Computed values

Within DFT (r2SCAN), Sr8IrGa2 in C2/m is found to have an imaginary part of the interband dielectric function at 0.5 eV of 37, an imaginary part of the interband dielectric function at 0.75 eV of 34, an imaginary part of the interband dielectric function at 1 eV of 20, an imaginary part of the interband dielectric function at 1.25 eV of 18, an imaginary part of the interband dielectric function at 1.5 eV of 18 and an imaginary part of the interband dielectric function at 2 eV of 14.
Within DFT (r2SCAN), antiperovskite Mn3InN in Pm-3m is found to have an imaginary part of the interband dielectric function at 3 eV of 12 and an imaginary part of the interband dielectric function at 5 eV of 7.9.
Fr4Pa3O10 in I4/mmm was studied in DFT (r2SCAN), where its imaginary part of the interband dielectric function at 0.5 eV equals 1.9, its imaginary part of the interband dielectric function at 0.75 eV equals 1.4, its imaginary part of the interband dielectric function at 1 eV equals 0.98, its imaginary part of the interband dielectric function at 1.25 eV equals 0.45, its imaginary part of the interband dielectric function at 1.5 eV equals 0.67 and its imaginary part of the interband dielectric function at 2 eV equals 0.53.
Co2GeP in P2_1/c was studied in DFT (r2SCAN), where its imaginary part of the interband dielectric function at 3 eV equals 13 and its imaginary part of the interband dielectric function at 5 eV equals 16.
Mn2TiGa in P4/mmm was studied in DFT (r2SCAN), where its imaginary part of the interband dielectric function at 0.5 eV equals 54, its imaginary part of the interband dielectric function at 0.75 eV equals 50, its imaginary part of the interband dielectric function at 1 eV equals 39, its imaginary part of the interband dielectric function at 1.25 eV equals 34, its imaginary part of the interband dielectric function at 1.5 eV equals 28 and its imaginary part of the interband dielectric function at 2 eV equals 23.
Within DFT (r2SCAN), Ti4CuSnC2 in P-6m2 is found to have an imaginary part of the interband dielectric function at 3 eV of 16 and an imaginary part of the interband dielectric function at 5 eV of 11.
ZrRhAu in P6_3/mmc was studied in DFT (r2SCAN), where its imaginary part of the interband dielectric function at 0.5 eV equals 111, its imaginary part of the interband dielectric function at 0.75 eV equals 40, its imaginary part of the interband dielectric function at 1 eV equals 20, its imaginary part of the interband dielectric function at 1.25 eV equals 15, its imaginary part of the interband dielectric function at 1.5 eV equals 15 and its imaginary part of the interband dielectric function at 2 eV equals 22.
Ta5Nb4Pt in P4/mmm was studied in DFT (r2SCAN), where its imaginary part of the interband dielectric function at 3 eV equals 15 and its imaginary part of the interband dielectric function at 5 eV equals 18.
Ba2PdSn6 in P-3m1 was studied in DFT (r2SCAN), where its imaginary part of the interband dielectric function at 0.5 eV equals 46, its imaginary part of the interband dielectric function at 0.75 eV equals 55, its imaginary part of the interband dielectric function at 1 eV equals 44, its imaginary part of the interband dielectric function at 1.25 eV equals 30, its imaginary part of the interband dielectric function at 1.5 eV equals 28 and its imaginary part of the interband dielectric function at 2 eV equals 21.
Hf2Ni3Si4 in Cmce was studied in DFT (r2SCAN), where its imaginary part of the interband dielectric function at 0.5 eV equals 46, its imaginary part of the interband dielectric function at 0.75 eV equals 35, its imaginary part of the interband dielectric function at 1 eV equals 31, its imaginary part of the interband dielectric function at 1.25 eV equals 29, its imaginary part of the interband dielectric function at 1.5 eV equals 27 and its imaginary part of the interband dielectric function at 2 eV equals 18.
La2Ga2Te in R-3m was studied in r2SCAN+rVV10, where its imaginary part of the interband dielectric function at 3 eV equals 9.7 and its imaginary part of the interband dielectric function at 5 eV equals 10.
Y2ZrIr3 in P6_3/mmc was studied in DFT (r2SCAN), where its imaginary part of the interband dielectric function at 3 eV equals 14 and its imaginary part of the interband dielectric function at 5 eV equals 10.